Task: estimate the r2SCAN meta-GGA result for ZrTiSn in I4/mmm.
Answer: electronic density of states near the Fermi level (within about 0.2 eV) 0.582 states/eV per atom, degree of spin polarisation around EF -14.66 % and maximum spin magnetic moment on a single atom 0.979 Bohr magnetons

Task: estimate the r2SCAN+rVV10 result for the Ca-Zn compound CaZn in Pm-3m, cubic.
Answer: electronic density of states near the Fermi level (within about 0.2 eV) 0.613 states/eV per atom and average electron speed at the Fermi level 7.018 10⁵ m/s

Task: estimate the mBEEF result for a (010)-oriented film of Mn-Fe-Al compound MnFe6Al5 (film thickness ~12 Å, {110}-oriented with respect to the parent cubic axes) (remark: doubtful).
Answer: electronic density of states near the Fermi level (within about 0.2 eV) 0.692 states/eV per atom, degree of spin polarisation around EF -12.27 % and maximum spin magnetic moment on a single atom 2.262 Bohr magnetons

Task: estimate the HSE06 hybrid DFT result for the (110) surface of Hf-Pd-Au compound HfPd2Au in P4/mmm, tetragonal (slab thickness = 12.1 Å).
Answer: electronic density of states near the Fermi level (within about 0.2 eV) 0.328 states/eV per atom